At the GFN1-xTB (tight binding) level, SnSi7 (#121) (-3% biaxial strain in the (001) plane) shows a V/N of 22 A^3/atom.
At the HSEsol+SOC level, Fe4VNb3Sb4 (#215) (remark: doubtful: it includes the strain energy of another functional's geometry) shows a ΔH_mix relative to NbFeSb (F-43m) and VFeSb (F-43m) of 11.20 meV per atom.